Simulation summary

Formula & Symmetry & System & Method & Remark & Result & expt. \\
\hline
c-BN(110) slab & - & t$_{film}$ = 10.2 Å & non-SCC DFTB+LJ (tight binding) & - & theoretical E$_{gap}$ 3.90 eV & bulk BN (cubic, F-43m): band gap 6.36 eV (indirect) \\
Sr3CrN3 & P63/m & (0001) surface, 10.4 Å film & PBEsol & - & theoretical minimum direct energy gap 0.301 eV & - \\
rutile ZnF$_{2}$(001) slab & - & t$_{film}$ = 7.8 Å & PBEsol & - & theoretical E$_{gap}$ 3.44 eV & bulk ZnF2 (P42/mnm): band gap 7.0 eV \\
LuScSi$_{2}$O$_{7}$ & #5 & $\mathrm{Ca_{Sc}}$ defect, site fraction 1/4 & r2SCAN & - & net magnetic moment of the simulation cell (spin only) 1 μ_B; largest local magnetic moment (spin contribution) 0.130 μ_B & - \\
TiNbB$_{4}$ & #164 & $\mathrm{V_{B}}$[0] defect, 54 atoms per supercell & r2SCAN & - & DOS within ~0.4 eV of E$_{F}$ 0.215 states/eV per atom & - \\
B2NP & R3m & (11-20) surface, 8.7 Å film & vdW-DF-cx & - & electron affinity 4.66 eV & - \\
Cd$_{2}$ZnS$_{2}$Se(010) slab & #44 & t$_{film}$ = 6.1 Å & HSE06@PBE & - & ionization energy 6.15 eV & - \\
orthorhombic YAlO$_{3}$ & - & $\mathrm{V_{Al}}$[0] defect, 40-atom supercell, elemental reference states & r2SCAN & - & E$_{f}$ 13.19 eV & - \\
HfZr2N3 & I4/mmm & - & PBE & - & V/N 12.0 Å³/atom & - \\
WPdSi & Pnma & (010) surface, 7.3 Å film & PBE & - & surface formation energy 1.95 J/m² & - \\
ordered Ga$_{0.5}$Al$_{0.5}$N & #26 & $\mathrm{Hg_{Ga}}$ defect, site fraction 1/8 & revTPSS & - & net magnetic moment of the simulation cell (spin only) 1 μ_B; largest local magnetic moment (spin contribution) 0.188 μ_B & - \\
NiGa2S4 & - & Mn substituting for Ga in a sheet, 1 in 8 & PBE & not the ground state; doubtful & workfunction 5.27 eV & - \\
Y3Sc5N8 & Cmm2 & - & MACE-MPA-0 (machine-learned potential) & - & bulk modulus B$_{0}$ 189 GPa & - \\
InGa$_{3}$Al$_{2}$As$_{6}$ & #8 & - & PBE & - & mean bond length at the As site for 4-fold coordination 2.520 Å & - \\
NbMoSe4 & P-6m2 & neutral Mo vacancy, 24-atom cell, from the pure elements & r²SCAN+D3(BJ) & - & E$_{f}$ 5.51 eV & - \\
CsRbSnI$_{6}$ & #216 & - & PBE & - & bulk modulus B$_{0}$ 7 GPa & - \\